formula; symmetry; system; functional; remark; result
NiCo2VSi5; Imm2, orthorhombic; -; v2-sregTM; -; near-Fermi-level density of states (DOS, window half-width ≈ 0.2 eV) 0.273 states/eV per atom
ZnBaSi (11-20); P6_3/mmc, hexagonal; t_film = 8.6 Å; DFT-PBEsol; -; near-Fermi-level density of states (DOS, window half-width ≈ 0.2 eV) 0.234 states/eV per atom
AlZn4Sc5; P4/mmm, tetragonal; -; TASK; -; near-Fermi-level density of states (DOS, window half-width ≈ 0.2 eV) 0.565 states/eV per atom
Y5Ru4Ni; P4/mmm; (101) surface, 13.2 Å film; MVS; -; near-Fermi-level density of states (DOS, window half-width ≈ 0.2 eV) 0.634 states/eV per atom
Zn5Pd4Hf; P4/mmm, tetragonal; -; HSE12; -; near-Fermi-level density of states (DOS, window half-width ≈ 0.2 eV) 0.274 states/eV per atom
TiSi; Cmcm, orthorhombic; -; DFT-PBEsol; -; "near-Fermi-level density of states (DOS, window half-width ≈ 0.2 eV) 0.376 states/eV per atom; mean Fermi velocity ⟨vF⟩ 3.369 10⁵ m/s"
AgSn5Sb4; I4/mmm; -; DFT-PBEsol; -; near-Fermi-level density of states (DOS, window half-width ≈ 0.2 eV) 0.545 states/eV per atom
Ru3TaTi2 (010); Cmmm, orthorhombic; t_film = 13.0 Å; DFT (LDA); -; near-Fermi-level density of states (DOS, window half-width ≈ 0.2 eV) 0.646 states/eV per atom
GaZnCuIr (100); I-4m2, tetragonal; t_film = 5.7 Å; TM; doubtful; near-Fermi-level density of states (DOS, window half-width ≈ 0.2 eV) 0.431 states/eV per atom
Pt3Te8 (0001); R-3, rhombohedral; t_film = 3.6 Å; rVV10; doubtful; near-Fermi-level density of states (DOS, window half-width ≈ 0.2 eV) 0.429 states/eV per atom
AgLaMgSi2 (100); I-4m2, tetragonal; t_film = 4.2 Å; TM; -; near-Fermi-level density of states (DOS, window half-width ≈ 0.2 eV) 0.482 states/eV per atom
In2V3HfC2 (11-20); P3m1, trigonal; t_film = 7.6 Å; HISS; -; near-Fermi-level density of states (DOS, window half-width ≈ 0.2 eV) 0.322 states/eV per atom
Mo3Nb (110); Fm-3m, cubic; t_film = 4.5 Å; DFT (r2SCAN); -; near-Fermi-level density of states (DOS, window half-width ≈ 0.2 eV) 0.998 states/eV per atom
AgY5; P4/mmm, tetragonal; -; HISS; -; near-Fermi-level density of states (DOS, window half-width ≈ 0.2 eV) 1.225 states/eV per atom
Ga3Pt2Mg4 (110); C2/m, monoclinic; t_film = 8.1 Å; EV93; -; near-Fermi-level density of states (DOS, window half-width ≈ 0.2 eV) 0.483 states/eV per atom
La4AgIn; P4/mmm; (110) surface, 11.1 Å film; hybrid DFT (HSE06); -; near-Fermi-level density of states (DOS, window half-width ≈ 0.2 eV) 0.874 states/eV per atom